Simulation summary

## cubic boron monoarsenide (F-43m, cubic), As-site F, defect charge +1, spin moment 1 μB, off-site F configuration, n_def = 1×10²⁰ cm⁻³, scattering by free carriers excluded
r²SCAN + T-matrix and Boltzmann transport results
remark: this method missed its lab check on dopants that give free carriers; leaves out scattering by the defect's spin or reorientation
phonon thermal conductivity kph at 300 K for a Casimir length of 20 nm: 15.2 W/m-K
phonon thermal conductivity kph at 300 K for a Casimir length of 100 nm: 30.9 W/m-K
phonon thermal conductivity kph at 300 K for a Casimir length of 1000 nm: 48.6 W/m-K

## O vacancy with one extra N atom near the interface between (001)-oriented bixbyite In2O3 and an amorphous Al2O3 overlayer, 4.7 Å deep in bixbyite-phase In2O3, relative to interface 1
HSE06 hybrid DFT results
remark: one site in one model; this method missed its lab check
isotropic N-14 hyperfine coupling constant of the atom with the largest spin density, charge state 0: 22.9 MHz

## the reaction CHNH2* → CHNH* + H* on Al-terminated RuAl(100)
optB88-vdW//rev-vdW-DF2 results
remark: not checked against measurements
reaction energy with each species adsorbed separately: -0.70 eV

## (2×1) structure of the clean Si0.25Ge0.75(001) surface, reaction BH3(g) → BH2* + H* (dissociative adsorption) at the two atoms of one dimer (bare Si and bare Si), surface supercell of 2.51 nm²
r²SCAN+rVV10 results
remark: one random arrangement of the alloy
zero-point energy correction to the activation energy from the adsorbed state: -0.05 eV
zero-point correction to ETS, with the separated reactants as the zero of energy: 0.05 eV
ΔZPE_ads before reaction: 0.10 eV
ZPE(product) − ZPE(separated reactants): 0.07 eV

## gas-phase dissociation GeF4(NCMe)⁻ (in loosely held pieces) → GeF4⁻ + MeCN, NCMe: acetonitrile
ωB97M-V//ωB97X-D3(BJ) results
remark: not checked against measurements
0 K dissociation energy: 0.57 eV

## otherwise bare Si(001)-2×1 surface with rebonded SB-type steps, reaction SiH2Cl* → SiHCl* + H* (decomposition of an adsorbed fragment; the group's H moves to a surface Si atom that is two bonds from its site, and its Si atom bonds to a surface Si atom that is bonded to its site) at two neighbouring rebonded atoms at a step's foot (Si-SiH2Cl and Si-Cl), surface supercell of 4.73 nm²
r²SCAN+rVV10 results
remark: a bare dimer is flat rather than buckled in some state; the steps were kept buckled, though a level form with spins is lower in some methods
d(H-Si) of the new bond, product: 1.49 Å
length of the newly formed Si-Si bond in the product: 2.34 Å

## initially unpassivated NiAl(110) with sulfur adsorbed to an areal density of 4.3 atoms/nm², removal of one surface atom as Ni(g), cell area 0.92 nm²
rev-vdW-DF2//r²SCAN+rVV10 results
remark: not checked against measurements; an upper bound
E_removal (easiest site found, any ligands from the surface): 5.66 eV

## the gas-phase dissociation Cr(CO)4 → Cr(CO)3 + CO
PBE0-D3(BJ)//ωB97X-D3(BJ) results
remark: not checked against measurements; the double hybrid and the other functionals disagree; a ground state's spin is unsure
energy required to break the bond at T = 0 K: 1.49 eV

## amorphous In-Ga-Zn oxide (In:Ga:Zn = 2:1:2), O atom (bonded to 3 Zn; 2.78 Å from the defect) at interstitial H (charge -1; as a hydroxyl; nearest metals In at 2.6 Å, In at 2.6 Å, Zn at 2.7 Å, Zn at 2.8 Å and Zn at 3.0 Å)
r2SCAN meta-GGA results
remark: not checked against measurements; a learned potential made the glass; it may ionize in a larger cell; metals trap two of the electrons, and in HSE06 such forms are almost never as stable as charge +1; includes a lasting rearrangement of the glass; without the cell's charged background, about 0.2 eV higher per unit of positive charge; with the core hole its sign may differ
initial-state O 1s core-level binding energy shift relative to the O average in the defect-free film: -0.34 eV
initial-state O 1s core-level binding energy shift relative to the same atom in the defect-free structure: 0.04 eV

## one Zr atom on substrate-free monolayer 1H-MoS2 with a Mo-centred vacancy including three of its first-shell S atoms (cut from the top face), as adsorbed, incident from above, supercell with 77 atoms in the sheet
HSE06+rVV10 on r²SCAN+rVV10 geometries results
highest occupied level relative to vacuum on the atom side: -6.17 eV
absolute LUMO level on the vacuum scale, atom side: -5.55 eV

## a-In–Ga–Zn–O with cation ratio In:Ga:Zn = 4:2:3, Ga atom (bonded to 4 O; 2.62 Å from the defect) at an O vacancy (charge 0; the missing O was bonded to 2 In, 1 Ga and 1 Zn; nearest metals In at 1.7 Å, Zn at 1.9 Å, In at 2.5 Å, Ga at 2.6 Å and Zn at 3.5 Å)
r2SCAN meta-GGA results
remark: not checked against measurements; a learned potential made the glass; it may ionize in a larger cell; with the core hole its sign may differ
initial-state Ga 1s core-level binding energy shift relative to the Ga average in the defect-free film: -0.15 eV
initial-state Ga 1s core-level binding energy shift relative to the same atom in the defect-free structure: 0.21 eV

## slab model of the orthorhombic Pca21 ZrO2 (001) surface (free-standing, 6 cation layers), polarization axis c, -3% applied biaxial strain, adsorbate-free, faces identified by their as-cleaved polarity
PBEsol on r²SCAN+rVV10 geometries results
remark: not checked against measurements
energy of the corresponding bulk at the same strain with respect to unstrained monoclinic (P21/c) bulk: 126.6 meV per cation

## wurtzite AlN with B on 8.33% of the cation sites, (0001) film at -1% biaxial strain, one quasi-random Al44B4N48 cell, single domain
DFT-LDA results
remark: not checked against measurements
stiffness matrix element C11: 434 GPa
stiffness matrix element C12: 164 GPa
stiffness matrix element C13: 119 GPa
stiffness matrix element C33: 414 GPa
stiffness matrix element C44: 118 GPa

## Sn adatom on free-standing monolayer SnO
HSE06 hybrid DFT results
remark: a further charge may be stable; a charge is only barely stable
lowest-energy charge state for a mid-gap Fermi level: 0.00 e
largest stable q (signed): 2 e
lowest accessible stable charge state q: -2 e

## substitutional F on the O site in amorphous Ga-Zn-O (Ga:Zn = 1:2), charge -1, as a fluoride ion, with two electrons trapped near it, with F bonded to Ga at 1.86 Å, Zn at 2.09 Å
r2SCAN meta-GGA results
remark: a learned potential made the glass; in a larger cell the conduction band may take its electrons
wavenumber of the highest harmonic normal mode of the defect in a frozen host: 478 cm-1
net atomic charge of that F from Bader analysis: -0.81 e

## underdense amorphous InGaZnO4 of density 5.53 g/cm³, O atom (bonded to 2 Ga and 1 Zn at 1.85 to 1.99 Å), pristine, quenched model 1
r²SCAN with semicore states results
remark: such values missed their lab check; a learned potential made the glass
nuclear quadrupole coupling constant C_Q of ¹⁷O: 4.79 MHz

## gaseous Cu(CH3C(O)CHC(CH2)O)(acac), acac: acetylacetonate
ωB97M-V//ωB97X-D3(BJ) results
remark: the singlet is spin-contaminated, so the true gap may be twice this
relative energy of the singlet (triplet taken as zero): 1.7 kJ mol⁻¹

## a-In–Ga–Zn–O with cation ratio In:Ga:Zn = 10:1:1, In atom (neighbours O at 2.11, 2.12, 2.13 and 2.15 Å; nearest metal In at 3.32 Å; 2.16 Å from the defect) with the most spin in its sphere at an O vacancy (charge +1; the missing O was bonded to 4 In; nearest metals In at 2.2 Å, In at 2.3 Å, In at 2.4 Å and In at 2.7 Å)
LAK on r²SCAN geometries results
remark: not checked against measurements; a learned potential made the glass; it may ionize in a larger cell; the isotropic part lacks core polarization; this form is never the stable one in HSE06
isotropic part of the ¹¹⁵In hyperfine tensor: 2189 MHz
smallest-magnitude eigenvalue of the In-115 hyperfine matrix: 2128 MHz
¹¹⁵In A-tensor principal value (middle by absolute value): 2132 MHz
A_max(¹¹⁵In) (hyperfine principal value of largest magnitude): 2306 MHz

## vapor-phase elimination of atomic I from CFI3 to give CFI2
B2GP-PLYP-D3(BJ)//ωB97X-D3(BJ) results
remark: not checked against measurements
energy required to break the bond at T = 0 K: 1.83 eV

## gaseous SiF2Br, name: bromodifluorosilyl radical
B2GP-PLYP-D3(BJ)//ωB97X-D3(BJ) results
adiabatic ionisation potential (AIP): 8.37 eV

## loss of one F atom from adsorbed SiF2N(CH3)2 to the surface, forming SiFN(CH3)2* and F*, on Si-terminated TiSi2 (C54) (111)
harmonic transition-state theory on RPBE//rev-vdW-DF2 results
decadic logarithm of the forward rate coefficient in s⁻¹ at 200 °C: 6.5
decadic logarithm of the forward rate coefficient in s⁻¹ at 300 °C: 7.8
decadic logarithm of the forward rate coefficient in s⁻¹ at 400 °C: 8.7
log10(k_rev/s⁻¹) at 300 °C, per site at unit coverages: 13.0

## monoclinic gallium sesquioxide, Ga-site Cd, Wyckoff letter i, multiplicity 4, bonded to 6 O, mean bond length 2.00 Å
DD-RSH-CAM results
remark: this charge state isn't settled
nearest-neighbour Cd–O distance, charge state +1: 2.09 Å
Cd displacement from the ideal lattice site, charge state +1: 0.10 Å
nearest-neighbour Cd–O distance, charge state 0: 2.11 Å
Cd displacement from the ideal lattice site, charge state 0: 0.07 Å
nearest-neighbour Cd–O distance, charge state -1: 2.13 Å
Cd displacement from the ideal lattice site, charge state -1: 0.09 Å

## B(OiPr)3 adsorbed on α-cristobalite SiO2(101) with 4.9 single silanols per nm², non-dissociative adsorption, θ = 0.61 nm⁻²
rev-vdW-DF2//r²SCAN+rVV10 results
remark: the same calculation in r2SCAN+rVV10 missed its lab check
adsorption energy E_ads (negative = exothermic): -0.84 eV

## H⁻ + MoH5 dissociation channel of isolated MoH6⁻
ωB97M-V//ωB97X-D3(BJ) results
remark: not checked against measurements
0 K dissociation energy: 3.32 eV